Simulation summary

At the r²SCAN level, the 99Ru nuclear gamma resonance (NGR) spectrum of SrRuZnGa2 (space group No. 123) shows a Ru isomer shift relative to Ru metal of -0.18 mm/s, a Ru Mössbauer quadrupole coupling constant e²qQ of -0.07 mm/s, a ruthenium electric field gradient (V_zz) of -0.89 ×10²¹ V/m² and a ruthenium electric field gradient (EFG) asymmetry parameter of 0.00.